Calculated properties

C2H6Cl5SeTa [Cmc21], -1% biaxial strain in the (001) plane by HSE06+D3 → maximum distance from Cl to its first-shell neighbors 2.330 Å
ZrMn6GaSn5 [P-6m2], in the ZrMn6GaPb5 lattice by PBEsol → bulk modulus 87 GPa